Within r²SCAN, rhombohedral Ti2Ru4PtAl3 intermetallic [R3m] is found to have a density of states within about 0.4 eV of the Fermi level of 0.345 states/eV per atom. orthorhombic Mg2Cd3STe4 [Imm2] was studied in HSE06, where its calculated band gap equals 1.78 eV. Within PBEsol+D3(BJ), monoclinic InAl2GaAs2Sb2 [Cm] is found to have a hole mass (harmonic mean over directions) of 0.120 m_e. Within SevenNet-0 (machine-learned potential), Bi at the Sn position (site 2 of 3) in orthorhombic La2Pd3TiSn4 intermetallic [C222] (1 in every 12 substituted) is found to have a substitution energy of 0.44 eV. Neutral Rh on the Co site in cubic RhCoAl2 intermetallic [Fm-3m] (32-atom cell, chemical potentials of the pure elements) was studied in MACE-MPA-0 (machine-learned potential), where its defect formation energy equals -1.06 eV. Be at the Co position in Heusler MnCo2Si [Fm-3m] (1 in every 16 substituted) was studied in r²SCAN, where its density of states within about 0.4 eV of the Fermi level equals 0.316 states/eV per atom, its spin polarisation near the Fermi level equals 70.53 %, its net spin moment of the cell equals 39 μB and its largest spin moment on one atom equals 3.154 μB. The (110) surface of MnP-type PtGe [Pnma] (9.4 Å film) was studied in WC (remark: doubtful: it includes the strain energy of another functional's geometry), where its surface energy equals 1.55 J/m². Within HSE06, alpha-RuP4 [P21/c] is found to have a calculated smallest direct gap of 1.623 eV. As measured, it has a band gap of 0.38 eV (r, CdP4 type, powder, 300 to 500 K, thermal gap, twice the resistivity activation energy, resistivity vs temperature). Within r²SCAN, a neutral Mg-on-Ga antisite in SrMgGaGe2 [I-4m2] (25-atom cell) is found to have a mean outward shift of the defect site's first shell of neighbours of 0.036 Å and a largest shift of a host atom of 0.051 Å. Se at the As position (site 1 of 5) in rhombohedral Ga3Al4P2As5 [R3m] (1 in every 15 substituted) was studied in HSE06, where its calculated widest gap near the Fermi level equals 1.696 eV and its calculated gap between filled and empty levels equals 0.000 eV. Ir substituting for Sb (3-fold site) in Sb4Te3 [R-3m] (1 in 16) was studied in LDA (remark: doubtful: it includes the strain energy of another functional's geometry), where its substitution energy equals 1.20 eV. cubic V2CrMn intermetallic [Fm-3m] was studied in LDA (remark: doubtful: it includes the strain energy of another functional's geometry), where its energy of formation equals -0.20 eV per atom. Within PET-OMat-S (machine-learned potential), neutral N on the As site (site 1 of 2) in trigonal InGa2N2As [P3m1] (48-atom cell, chemical potentials of the pure elements) is found to have a defect formation energy of -0.68 eV. Within PBEsol, MgCu2SiSTe3 [Cm] is found to have an elastic Debye temperature of 241.8 K. Within PBEsol, a neutral Al-on-Zr antisite in Zr3Ir2RhAl3 [P31m] (27-atom cell, from the pure elements) is found to have a defect formation energy of 0.99 eV. Si substituting for Sn (site 2 of 2) in SnGe5 [P1] (1 in 6) was studied in PBEsol, where its density of states within about 0.4 eV of the Fermi level equals 0.060 states/eV per atom. orthorhombic Pd4Au3 intermetallic [Immm] was studied in HISS, where its calculated band gap equals 0.00 eV. A neutral Zn-on-Ag antisite (next to 12 Ag, 1 Ca and 1 Zn) in CaAg11Zn [P-1] (26-atom cell) was studied in PBEsol, where its density of states within about 0.4 eV of the Fermi level equals 0.322 states/eV per atom. Within HISS, the (11-20) surface of trigonal Cu3Al intermetallic [P3m1] (slab thickness = 5.3 Å) is found to have a density of states within about 0.2 eV of the Fermi level of 0.315 states/eV per atom. Au at the Pt position in cubic V6PtIn intermetallic [Pm-3] (1 in every 4 substituted) was studied in r2SCAN+D3(BJ)+SOC, where its density of states within about 0.4 eV of the Fermi level equals 1.186 states/eV per atom. Within r²SCAN, chalcopyrite CuGaSe2 [I-42d] is found to have a shear modulus (Hill average) of 32.39 GPa, a Young's modulus (Hill average) of 84.24 GPa, an elastic constant C11 of 97.49 GPa, an elastic constant C12 of 56.19 GPa, an elastic constant C13 of 56.94 GPa and an elastic constant C33 of 98.03 GPa. Within HSE06, orthorhombic TiMo3 intermetallic [Immm] is found to have a density of states within about 0.4 eV of the Fermi level of 0.515 states/eV per atom. hexagonal Mg3Y3Pd2Au intermetallic [P-62m] was studied in r²SCAN, where its density of states within about 0.2 eV of the Fermi level equals 0.781 states/eV per atom. As at the Sn position in hexagonal Ti5Sn3 intermetallic [P63/mcm] (1 in every 12 substituted) was studied in r2SCAN+SOC (remark: doubtful: it includes the strain energy of another functional's geometry), where its substitution energy equals -1.35 eV.